- InGaAs2(010) surface [Pmc2_1, No. 26], 21.6 Å film: r2SCAN ionization potential 4.92 eV
- Ti2PSe2 [R-3m, No. 166], sheet, 1 layer: r2SCAN+D3(BJ) cleavage energy Ecl 0.50 J/m²
- Ag4Zn5Al(110) surface [P4/mmm, No. 123], 5.9 Å film: r2SCAN (remark: doubtful: the k-mesh, or the interpolation on it, may be too coarse) mean NN distance 2.761 Å, distance between the top and bottom atomic planes of the slab 4.131 Å, shortest interatomic distance d_min 2.744 Å
- Cd2GeAs4 [Pnma, No. 62], lithium dopant on an arsenic site (LiAs) (4-fold site), 1 in 16: PBEsol substitutional energy 0.31 eV